Computed values

## amorphous InGaZnO4 of low density (5.53 g/cm³), O atom (of a hydroxyl; neighbours Ga at 1.88 Å (which has 4 O), Zn at 2.09 Å (4 O), Zn at 2.12 Å (5 O); H at 0.976 Å; 0.98 Å from the defect) at interstitial H (charge +1; as a hydroxyl; nearest metals Ga at 2.3 Å, Zn at 2.6 Å, Zn at 2.7 Å, Ga at 2.9 Å and In at 3.1 Å), 1 eV broadening, energy scale calibrated to ZnO's measured peak
LAK with a full core hole on r2SCAN geometries results
remark: not checked against measurements; a learned potential made the glass
peak cross-section of the O K-edge absorption (the only peak): 1.74 Mb